Calculated properties

- TaNbW12 (space group Cmmm): r2SCAN meta-GGA (remark: doubtful: it includes the strain energy of another functional's geometry) E_mix (ref. TaW6 and NbW6, both I4/mmm) 0.210 meV per atom